| Crystal | Space group | Method | Interband part of Im ε(ω) at a photon energy of 3 eV | Interband part of Im ε(ω) at a photon energy of 5 eV |
|---|---|---|---|---|
| orthorhombic AlPd3Li | Cmcm | r2SCAN | 10 | 4.7 |